Simulation summary

crystal	system	theory	remark	result
free-standing (111) slab of polar orthorhombic (Pca21) ZrO₂ with 5 cation layers	polar c axis, 1×2 supercell, 3 OH⁻ adsorbed on the positive surface and as many H⁺ on the negative surface per 92 Å² cell	one-shot HSE06 on r2SCAN+rVV10 orbitals and geometries	not checked against measurements; includes the effect of the field from its faces' net charge	slab energy in excess of the bulk crystal and free H₂O at 0 K, divided by the total area of both surfaces 0.851 J/m²; formation energy relative to monoclinic P21/c bulk and gas-phase H₂O at 0 K 305.3 meV per cation; formation energy per pair of surface charges from the clean film and H₂O (negative when energetically favoured) -1.503 eV
free-standing (111) slab of polar orthorhombic (Pca21) HfO₂ with 5 cation layers	top and bottom surfaces each losing 1 O per 45 Å² cell and gaining 2 Cl per O lost, polar direction c	PBEsol on r2SCAN+rVV10 geometries	not checked against measurements; includes the effect of the field from its faces' net charge	area-normalized excess energy ΔE/2A (average of both faces, relative to the crystal and free HCl and H₂O at 0 K) 0.844 J/m²; E_form referenced to monoclinic P21/c bulk and free molecular HCl and H₂O at 0 K 296.6 meV per cation; E(products) − E(reactants) per O replaced by 2 Cl when the clean slab reacts with HCl and liberates H₂O -1.621 eV